At the r²SCAN+rVV10 level, intermetallic ThZr₃ (Pm3̄m, no. 221) shows a ΔE_f of 0.09 eV atom⁻¹.
At the r²SCAN+rVV10 level, BeNa₂SiTe₄ (I4̄2m, no. 121) shows a ΔE_f of -0.57 eV atom⁻¹.
According to DFT-r2SCAN, FO₂RbSe (Pc, no. 7) has a ΔE_f of -1.65 eV atom⁻¹.
According to DFT-r2SCAN, intermetallic Na₁₅Pb₄ (I4̄3d, no. 220) has a ΔE_f of -0.21 eV atom⁻¹.
At the DFT-r2SCAN level, wolframite-type scandium niobate (P2/c, no. 13) shows a ΔE_f of -3.37 eV atom⁻¹.
According to DFT-r2SCAN, N₃OSc₂Ti₂ (R3̄m, no. 166) has a ΔE_f of -2.35 eV atom⁻¹.
According to DFT-r2SCAN, NaRh2H2 (I4/mmm) has a ΔE_f of 0.01 eV atom⁻¹.
According to DFT-r2SCAN, samarium niobate (SmNbO₄) (P2/c, no. 13) has a ΔE_f of -3.43 eV atom⁻¹.
At the DFT-r2SCAN level, potassium pentafluorodistannate(II) (KSn₂F₅) (P3, no. 143) shows a ΔE_f of -2.60 eV atom⁻¹.
At the DFT-r2SCAN level, intermetallic BaPdBi₂ (Cmcm, no. 63) shows a ΔE_f of -0.75 eV atom⁻¹.
According to DFT-r2SCAN, Rb₃TlF₄ (rubidium thallium fluoride) (Pm3̄m, no. 221) has a ΔE_f of -2.61 eV atom⁻¹.
According to DFT-r2SCAN, intermetallic HfAuAl (P6₃mc, no. 186) has a ΔE_f of -0.62 eV atom⁻¹.
At the r²SCAN+rVV10 level, BrF₇SbTa (P1, no. 1) shows a ΔE_f of -2.83 eV atom⁻¹.
At the DFT-r2SCAN level, GaLaO₆Te (P312, no. 149) shows a ΔE_f of -2.24 eV atom⁻¹.
At the DFT-PBEsol level, Heusler AuCuZn₂ (Fm3̄m, no. 225) shows a ΔE_f of -0.16 eV atom⁻¹.
According to DFT-r2SCAN, Cl₂LuO₂Y (P4mm, no. 99) has a ΔE_f of -3.37 eV atom⁻¹.
At the DFT-r2SCAN level, intermetallic Mg₃Ga (Pm3̄m, no. 221) shows a ΔE_f of -0.08 eV atom⁻¹.
At the DFT-r2SCAN level, RhSiP (Pmn21) shows a ΔE_f of -0.57 eV atom⁻¹.
At the DFT-r2SCAN level, zinc cyanamide (ZnCN₂) (C2/c, no. 15) shows a ΔE_f of -0.11 eV atom⁻¹.
At the r²SCAN+rVV10 level, CaMgTe2 (Pmc21) shows a ΔE_f of -1.32 eV atom⁻¹.
At the r²SCAN+U level, Li₂NiF₆ (lithium nickel fluoride) (P3̄1m, no. 162) shows a ΔE_f of -2.31 eV atom⁻¹.
At the DFT-PBE level, As₂Mo₃PZr₃ (P6̄2m, no. 189) shows a ΔE_f of -0.87 eV atom⁻¹.
At the DFT-r2SCAN level, Tl₂HgSnS₄ (thallium mercury tin sulfide) (I4̄2m, no. 121) shows a ΔE_f of -0.43 eV atom⁻¹.
According to DFT-r2SCAN, Pb₂Bi₂HgTe₅ (lead bismuth mercury telluride) (P3̄m1, no. 164) has a ΔE_f of -0.31 eV atom⁻¹.